DFT results

* UBC (No. 19): r2SCAN maximum on-site magnetic moment 1.70 Bohr magnetons, magnetic polarization J 0.00 T, spin polarization ratio at the Fermi energy (absolute value) 0.00 %